Computed values

According to r²SCAN-D4//rev-vdW-DF2, solid Ti(C15H39N4Si3)(Me) (C15H39N4Si3 has SMILES C[Si](C)(C)[N-]CCN(CC[N-][Si](C)(C)C)CC[N-][Si](C)(C)C) (molecular crystal, space group Pbca, 8 formula units per primitive cell, hypothetical packing copied from the Zr analogue) (remark: the same calculation in rev-vdW-DF2 missed its lab check on differences between like compounds) has a ΔE_sub (static, no vibrations) of 106.2 kJ mol⁻¹, an estimated sublimation enthalpy ΔH_sub at 298 K (static ΔE_sub − 2RT) of 101.2 kJ mol⁻¹ and a D4 term of the sublimation energy excluding zero-point and thermal effects of 79.7 kJ mol⁻¹.

According to optB88-vdW//rev-vdW-DF2, Cl-precovered Mo(110) (8.9 Cl per nm²) with adsorbed H₂O (1.12 nm² surface supercell) (remark: the same calculation in rev-vdW-DF2 missed its lab check on clean surfaces; it binds differently on the clean surface) has an adsorption energy relative to that on the clean surface (positive = destabilized) of 0.50 eV.

According to r²SCAN on HSE06 geometries, a Mg–Sc defect pair (Mg(Hf)–Sc(Hf)) in o-hafnium oxide (space group #29) (charge 0, spin 1/2, about C1 symmetry, nucleus: Mg with 7 O at 1.98 to 2.43 Å, part of the defect, 2.43 Å from the atom with the most spin) (remark: a lower, rearranged state exists; the electron may be partly the host's own) has an e²qQ/h for ²⁵Mg of 9.66 MHz and a Voronoi spin population of the atom of -0.001 electrons.

At the r²SCAN level, an O atom (bonded to 1 In, 1 Ga and 1 Zn at 1.82 to 2.06 Å) (the 3rd highest in coupling of 3 such) in non-crystalline In–Ga–Zn oxide with [In]:[Ga]:[Zn] = 1:3:6 (pristine, quenched model 7) (remark: such values missed their lab check; a learned potential made the glass) shows a ¹⁷O QCC (C_Q) of 4.95 MHz and a η (EFG) of 0.59.

According to ωB97M-V/SMD//B3LYP-D4, the aqueous Ga(OH)₂(H₂O)-PH₂ + H₃PO₄ reaction (Ga–P cleavage, GaP cluster model) (3 additional explicit waters, etchant concentration 1 mol/L, via initial coordination of the entering group to the metal) (remark: this method missed its lab check; the metal has fewer neighbors than in many solids, so may react far more easily than its film; the metal may hold too few waters; ωB97M-V's barriers on metals are below measured ones) has a ΔG‡ component at 25 °C from the electronic energy in vacuum of 102.2 kJ mol⁻¹, a continuum solvation component of the Gibbs free energy barrier at 25 °C of -28.6 kJ mol⁻¹, a zero-point energy contribution to the Gibbs free energy of activation at 25 °C of -8.5 kJ mol⁻¹ and an entropy term (-TΔS) of the free energy barrier at 25 °C of 6.3 kJ mol⁻¹.

At the r²SCAN level, vacancy-assisted Cr migration in ZrC (zirconium carbide) (space group #225) (Zr-site substitutional–vacancy pair, vacancy also on the Zr site) (remark: not checked against measurements) shows a solute–vacancy binding energy (positive = attractive) of 1.15 eV.

According to PBEsol on HSE06 geometries, La on Hf's site next to La on Zr's site in HfZrO4 (space group Pc) (polar orthorhombic phase, Hf and Zr in alternate (001) planes, charge -1, spin 1/2, about C1 symmetry, nucleus: Zr with 7 O at 2.03 to 2.26 Å, 2.26 Å from the atom with the most spin) (remark: this charge is never the stable one; the defect's images may have set the spin's place) has a ⁹¹Zr nuclear quadrupole coupling constant (NQCC) of -32.2 MHz and a Voronoi spin population of the atom of -0.004 electrons.

According to r²SCAN, an O atom (bonded to 3 In and 1 Ga; 3.06 Å from the defect) at interstitial H (charge +1; as a hydroxyl; nearest metals Ga at 2.4 Å, In at 2.6 Å, Ga at 2.9 Å, In at 2.9 Å and In at 3.1 Å) in amorphous indium gallium oxide with an atomic In:Ga ratio of 2:1 (remark: such values missed their lab check; a learned potential made the glass) has a ¹⁷O QCC (C_Q) of 3.13 MHz and a η (EFG) of 0.30.